Computed values

aqueous-phase reaction SiH₂(OH)-Si(SiH₃)(GeH₃)₂ + H2O (Si–Si cleavage, SiGe cluster model), microsolvated by 3 additional waters, in pure water, associative channel, not the lowest located; ωB97M-V/C-PCM//B3LYP-D4 (remark: this method missed its lab check); Gibbs energy barrier at 25 °C (largest rise from the reactants or any minimum reached first): 98.6 kJ/mol
CpH adsorbed on Si-terminated ZrSi2(021) (axes c < a < b); rev-vdW-DF2 (remark: this method missed its lab check); adsorption energy (negative if bound): -1.49 eV; formation energy (against CH4(g) and H2(g)): 4.51 eV
a Si dangling bond (backed by three N) with added S near the interface of SiO2 on Si3N4, 2.0 Å into the amorphous Si3N4 from interface 1; HISS (remark: one site in one model; the site was built around H, so may be tight; a lower structure may be missing; not checked against measurements); passivation reaction energy (negative if exothermic) exchanging atoms with orthorhombic S8 (Fermi level at mid-gap of amorphous Si3N4): -1.64 eV; passivation reaction energy (negative if exothermic) from H2S, releasing H2 (Fermi level at mid-gap of amorphous Si3N4): -1.14 eV
bare Ru(0001), reaction HfCl4 → HfCl3* + Cl* at a full inhibitor layer of diethyl disulfide (bound by Et2S2 → 2 C2H5S*; 2.5 per nm²), 1.57 nm² cell; r2SCAN+rVV10 (remark: the inhibitors move aside, over an unknown barrier); reacting Hf-Cl distance at the transition state: 2.88 Å; reacting Hf-Ru distance at the transition state: 2.63 Å; reacting Cl-Ru distance at the transition state: 2.93 Å
breakup of adsorbed Al(CH₃CH(CH₂)CH₃)Cl into surface-bound AlCl and CH₃CH(CH₂)CH₃ fragments on the Al/Ni-terminated (110) face of NiAl; harmonic transition-state theory on RPBE//rev-vdW-DF2; log10 of the forward rate constant in s⁻¹ (200 °C): 2.4; log10 of the forward rate constant in s⁻¹ (300 °C): 4.1; log10 of the forward rate constant in s⁻¹ (400 °C): 5.3; log10 of the backward rate constant in s⁻¹ (300 °C, per site at unit coverages): 9.6
gas-phase electron-impact dissociative ionization Bi(NH₂)₃ + e⁻ → NH₂⁺ + Bi(NH₂)₂ + 2e⁻; PBE0-D3(BJ)//ωB97X-D3(BJ) (remark: not checked against measurements); thermochemical threshold energy at 0 K: 13.53 eV
Cu3Au-type Pt₃In, r2SCAN-relaxed structure; DFT (PBEsol); ballistic conductance per area (across the (001) plane): 0.785 ×10¹⁵ S/m²; ballistic conductance per area (across the (110) plane): 0.765 ×10¹⁵ S/m²; ballistic conductance per area (across the (111) plane): 0.778 ×10¹⁵ S/m²
rutile SnO₂ [P4₂/mnm], Sb–Zn complex (SbSn–ZnSn), q = -1; r2SCAN meta-GGA; Bader charge of Sn (one atom 4.7 Å from the defect's centre): 2.58 e; Bader charge of Sn (one atom 4.8 Å from the defect's centre): 2.57 e
3C-SiC [F4̄3m], Pt-for-C substitution (PtC), q = +1, 1 unpaired spin, defect density 1e20 cm⁻³, without phonon-carrier scattering; PBEsol (partly with r2SCAN force constants) + T-matrix and Boltzmann transport (remark: the same calculation in r2SCAN missed its lab check on dopants that give free carriers; leaves out scattering by the defect's spin or reorientation; from a small supercell, whose images affect the defect strongly; rough, as it relaxed to another structure than r2SCAN's; that move may be an artifact of one k-point; rough, as its distortion may be an artifact of one k-point); mean phonon-defect scattering rate from the mass change alone (2 THz): 5.7 ns⁻¹; mean phonon-defect scattering rate from the mass change alone (3 THz): 96 ns⁻¹; mean phonon-defect scattering rate from the mass change alone (4 THz): 820 ns⁻¹; mean phonon-defect scattering rate from the mass change alone (6 THz): 110 ns⁻¹; mean phonon-defect scattering rate from the mass change alone (8 THz): 65 ns⁻¹; mean phonon-defect scattering rate from the mass change alone (12 THz): 95 ns⁻¹
C54 TiSi2(001) with one surface Ti vacancy per cell, 157 Å² surface cell, with a the shortest axis and c the longest; r2SCAN meta-GGA (remark: not checked against measurements; the bare face reconstructs in this cell); fraction of reflected electrons that keep their in-plane wavevector: 0.38; fraction of electrons reflected into another band: 0.46
adsorbed CH₃C(CH₂)OH on Cu(111); rev-vdW-DF2 (remark: this method missed its lab check on binding energies); harmonic free energy of adsorption at 10 Pa (200 °C): 0.59 eV; harmonic free energy of adsorption at 10 Pa (300 °C): 0.83 eV; harmonic free energy of adsorption at 10 Pa (400 °C): 1.07 eV
layered hexagonal AlN alloyed with Sc (50% of the cation sublattice), flat layers imposed, on a wurtzite-phase (0001) template at 0% epitaxial strain, single quasirandom Al₂₄Sc₂₄N₄₈ supercell; r2SCAN+rVV10 (remark: not checked against measurements); energy relative to the wurtzite film: 76.9 meV per formula unit
amorphous Si3N4 with 4.3 NH2 and 4.3 NH per nm², carrying the product of Ru(tmm)(CO)3 → Ru(tmm)(CO)2* + CO, reaction Ru(tmm)(CO)2* + H2 → RuH(CO)2(tmm·H)* (and then RuC6H8O2 leaves to the gas), surface cell area 1.16 nm², p = 10 Pa; transition-state theory on rev-vdW-DF2//r2SCAN+rVV10 (remark: not checked against measurements; its edge-sharing tetrahedra may be unusually reactive; one patch of a glass that a learned potential made; the slab has a lower form); log10 of the rate constant of the reaction from the adsorbed state in s⁻¹ (250 °C): 3.0
Tl-doped SiGe (F-43m, 6.25% of Ge sites substituted, 1.5×10²¹ cm⁻³), ordered alloy, periodic dopants in charge state q = 0, undoped lattice parameters from r2SCAN, w/o SOC; HSE06 on r2SCAN geometries (remark: not checked against measurements); number of free holes per dopant: 1; calculated band gap of the undoped host: 1.091 eV
the aqueous reaction HF + Ti(OH)3(NHTi(OH)3) → Ti(OH)3(NH2) + TiF(OH)3, undissociated molecules at 1 mol/L in pure water, no explicit solvent; LC-ωPBE-D3(BJ)/SMD//B3LYP-D4 (remark: checked against only a few measurements; the continuum hydrates HF too weakly); Gibbs energy of reaction at 25 °C: -125.2 kJ/mol
amorphous mixed oxide of indium, gallium and zinc in the atomic proportions 2:2:1, O atom (bonded to 3 In and 1 Zn; to 3 In without the defect; 3.78 Å from the defect) at interstitial H (charge -1; as H on metal; nearest metals Zn at 1.6 Å, In at 2.1 Å, Ga at 2.7 Å, In at 2.8 Å and In at 3.3 Å); HSE06 on r2SCAN geometries (remark: such values missed their lab check; a learned potential made the glass; usually not the lowest form at this charge; includes a lasting rearrangement of the glass); quadrupole coupling C_Q of ¹⁷O: -3.41 MHz